{"compound": "IrNO2F6", "space_group": "#65", "method": "rev-vdW-DF2", "total magnetic moment per atom [μB per atom]": 0.20}
{"compound": "HfCr4Al3", "space_group": "P4/mmm", "system": "on the lattice of TaCr4Al3", "method": "DFT-r2SCAN", "total magnetic moment per atom [μB per atom]": 1.30}
{"compound": "VTaHf5C3", "space_group": "#156", "system": "under an applied pressure of 3 GPa", "method": "DFT-PBEsol", "total magnetic moment per atom [μB per atom]": 0.09}
{"compound": "Mn6Hf2B", "space_group": "#225", "method": "vdW-DF2", "total magnetic moment per atom [μB per atom]": 1.20}
{"compound": "RhNiMnTa", "space_group": "#119", "method": "DFT (LDA)", "total magnetic moment per atom [μB per atom]": 0.00}
{"compound": "FeV2", "space_group": "#164", "system": "cell parameters taken from V2Ru", "method": "DFT (LDA)", "total magnetic moment per atom [μB per atom]": 0.00}
{"compound": "SnCoRu2", "space_group": "#216", "system": "cell parameters taken from Fe2CoSn", "method": "DFT-PBEsol", "total magnetic moment per atom [μB per atom]": 0.52}
{"compound": "Al3Ir2Mn", "space_group": "#123", "system": "(110) biaxial strain, ε = -1.2%", "method": "DFT-r2SCAN", "total magnetic moment per atom [μB per atom]": 0.45}
{"compound": "CoRh", "space_group": "P4/nmm", "method": "PBEsol+SOC", "total magnetic moment per atom [μB per atom]": 0.85}
{"compound": "GaMnO3", "space_group": "#194", "method": "DFT-PBEsol", "total magnetic moment per atom [μB per atom]": 0.80}
{"compound": "Ag2Mn3Ir", "space_group": "#6", "method": "DFT-PBEsol", "total magnetic moment per atom [μB per atom]": 0.56}
{"compound": "Hg3MnSe4", "space_group": "#215", "system": "(111) biaxial strain, ε = -0.5%", "method": "HSEsol", "total magnetic moment per atom [μB per atom]": 0.62}
{"compound": "Fe3N2", "space_group": "#139", "system": "ferromagnetic", "method": "MS-B86bl", "total magnetic moment per atom [μB per atom]": 1.56}
{"compound": "PuNaKCl6", "space_group": "#8", "method": "DFT-HSE06", "total magnetic moment per atom [μB per atom]": 0.44}
{"compound": "Ru2V2Ti2TaZr", "space_group": "#115", "method": "optB88-vdW", "total magnetic moment per atom [μB per atom]": 0.00}
{"compound": "PtCo4Nb", "space_group": "#216", "system": "(001) biaxial strain, ε = -1.5%", "method": "GAM", "total magnetic moment per atom [μB per atom]": 1.02}
{"compound": "LuFeNO", "space_group": "P4/mmm", "method": "DFT-r2SCAN", "total magnetic moment per atom [μB per atom]": 1.00}
{"compound": "RbSbV2O6", "space_group": "#121", "system": "under an applied pressure of 6 GPa", "method": "WC", "total magnetic moment per atom [μB per atom]": 0.19}
{"compound": "Fe2CrS4", "space_group": "#8", "method": "DFT-r2SCAN", "remark": "doubtful: the cells may be in different spin or electronic states, so their differences needn't come from the stated change", "total magnetic moment per atom [μB per atom]": 1.43}
{"compound": "FeCd3Ge2O8", "space_group": "#26", "method": "PBE+U", "total magnetic moment per atom [μB per atom]": 0.29}
{"compound": "Co4Ag", "space_group": "#87", "system": "cell parameters taken from RhCo4", "method": "DFT-r2SCAN", "total magnetic moment per atom [μB per atom]": 1.44}
{"compound": "MnLaSiN", "space_group": "#129", "system": "-1.2% uniaxial strain parallel to [001]", "method": "DFT-r2SCAN", "total magnetic moment per atom [μB per atom]": 0.52}
{"compound": "TaNbVWTe8", "space_group": "Cm", "system": "+4.5% biaxial strain in the (100) plane", "method": "optB88-vdW", "total magnetic moment per atom [μB per atom]": 0.14}
{"compound": "IrNdSb", "space_group": "#109", "system": "under an applied pressure of 3 GPa", "method": "DFT-PBEsol", "total magnetic moment per atom [μB per atom]": 1.04}